DFT results

HSE06 run on m-hafnium oxide, Cuᵢ–Sn_Hf pair, lowest-energy structure taken separately for each charge (remark: not checked against measurements) finished: (2+/+) double donor level above the valence band = 2.46 eV, pressure coefficient of the (+2/+1) transition level relative to the valence band maximum = 0 meV/GPa, d[EC − ε(+2/+1)]/dP = 0 meV/GPa
DD-RSH-CAM run on GeAsSe [#52], Siᵢ (remark: a lower state may be missing; a charge may not be stable; this method missed its lab check) finished: (4+/2+) transition level above the valence band = 0.13 eV
HSE06 run on zinc-blende indium phosphide [#216], V_In–Sn_In pair, lowest-energy structure taken separately for each charge finished: (-/2-) double acceptor level above the valence band = 0.71 eV, pressure coefficient of the (-1/-2) transition level relative to the valence band maximum = -34 meV/GPa, d[EC − ε(-1/-2)]/dP = 123 meV/GPa
HSE06 run on rhombohedral Bi2Te3 [R-3m], interstitial W (remark: a lower state may be missing; spin-orbit coupling matters here, and is left out; less sure for a partly filled d or f shell; this method missed its lab check) finished: (3+/0) transition level above the valence band = 0.77 eV, (3+/0) transition level below the conduction band = 0.09 eV
r2SCAN with HSE06 band edges run on HfSiO4 [I41/amd], Cd on Si's site (remark: an unsure finite-size correction; may be too deep; the host's gap may be too narrow) finished: (2-/4-) transition level above the valence band = 6.48 eV, (2-/4-) transition level below the conduction band = 0.77 eV
HSE06 run on rutile germanium dioxide [#136], Pdᵢ (remark: a lower state may be missing; less sure for a partly filled d or f shell; the host's gap may be too narrow; this method missed its lab check) finished: (+/0) donor level above the valence band = 3.07 eV, (+/0) donor level below the conduction band = 0.71 eV
HSE06 run on β-silicon nitride [#176], C_Si–B_Si pair, net magnetization 1 μB (q = 0), 0 μB (q = -1), metastable geometry for q = -1 (remark: the pair isn't bound at some charges) finished: (0/-) acceptor level above the valence band = 1.64 eV, (0/-) acceptor level below the conduction band = 4.13 eV
r2SCAN run on α-quartz silica, N_O–Ge_Si pair, lowest-energy structure taken separately for each charge (remark: its two charges lie on unlike sites or axes; not checked against measurements) finished: (+/0) donor level above the valence band = 0.36 eV, pressure coefficient of the (+1/0) transition level relative to the valence band maximum = 8 meV/GPa, d[EC − ε(+1/0)]/dP = 85 meV/GPa
DD-RSH-CAM run on Zn₄SeS₃ [#215], Ti_Zn, alloy with ordered site occupancies (remark: less sure for a partly filled d or f shell; this method missed its lab check) finished: (2+/+) double donor level above the valence band = 0.61 eV, (2+/+) double donor level below the conduction band = 3.10 eV, (+/0) donor level above the valence band = 2.02 eV, (+/0) donor level below the conduction band = 1.69 eV
HSE06 run on zincite (zinc oxide), V_Zn–Cu_Zn pair, net magnetization 2 μB (q = -1), 1 μB (q = -2), metastable geometry for q = -1 finished: (-/2-) double acceptor level above the valence band = 1.13 eV, (-/2-) double acceptor level below the conduction band = 1.42 eV
HISS run on cubic gallium arsenide, Bi_Ga, overall spin moment 0 μB when the defect charge is +2, 1 μB when it is +1 (remark: this method missed its lab check) finished: (2+/+) double donor level above the valence band = 0.50 eV, (2+/+) double donor level below the conduction band = 1.22 eV
HISS run on rutile TiO2 [P42/mnm], Rh on Ti's site, net spin 1 μB at charge 0 and 0 μB at charge -1 (remark: depends on the cell's size; this method missed its lab check) finished: (0/-) acceptor level above the valence band = 1.53 eV, (0/-) acceptor level below the conduction band = 2.62 eV
r2SCAN run on wurtzite aluminum nitride, As_Al, overall spin moment 1 μB when the defect charge is -3, 0 μB when it is -4 (remark: one charge is never the lowest (negative U); an unsure charge correction; one charge would lose its carrier to a band; this method missed its lab check) finished: (3-/4-) transition level above the valence band = 5.02 eV, (3-/4-) transition level below the conduction band = -0.11 eV
DD-r2SCAN run on zinc-blende GaP [F-43m], Mg on Ga's site next to O on P's site, in its lowest form at each charge (remark: not checked against measurements) finished: (0/-) acceptor level above the valence band = 1.62 eV, pressure coefficient of the (0/-1) transition level relative to the valence band maximum = 35 meV/GPa, d[EC − ε(0/-1)]/dP = -53 meV/GPa
DD-RSH-CAM run on Bi3SbTe6 [R-3m], interstitial Si, an ordered alloy (remark: a lower state may be missing; spin-orbit coupling matters here, and is left out; a charge may not be stable; this method missed its lab check) finished: (4+/2+) transition level above the valence band = 0.18 eV, (4+/2+) transition level below the conduction band = 0.38 eV
HSE06 run on β-Ga2O3 [C2/m], C on O's site next to interstitial H, on the O site with 3 Ga neighbours at a mean 1.91 Å, net spin 0 μB at charge +1 and 1 μB at charge 0, in a metastable form at charge +1 (remark: one charge is never the lowest (negative U)) finished: (+/0) donor level above the valence band = 2.75 eV, (+/0) donor level below the conduction band = 1.46 eV